Calculated properties

In2O3 (R-3) (+1.8% shear strain between [0001] and [11-20]) was studied in DFT-r2SCAN, where its E_strained − E_unstrained equals 0.688 meV atom⁻¹ and its shear component of the stress tensor equals 0.911 GPa.
Within DFT-PBE, Ba2RuSnO6 (P4/mmm) (on the lattice of Sr2RuSnO6) is found to have a calculated E_gap of 0.00 eV.